PtLaSi<sub>3</sub> (Fmm2, orthorhombic) by DFT (r2SCAN) -> theoretical band gap 0.00 eV
caesium iodide, slab model of the (001) surface, about 12 Å thick, with Ag for the outermost Cs by HSE06@PBE -> EA 5.27 eV
beta-trisilicon tetranitride, (0001) slab, 4.4 Å film by DFT-PBEsol -> EA 4.65 eV [experimental value: Si3N4 (amorphous): electron affinity 2 eV]
wurtzite CdTe (P63mc), (11-20) surface, 4.7 Å film by HSE06@PBE -> EA 3.17 eV [experimental value: CdTe (cubic, F-43m): electron affinity 4.28 eV]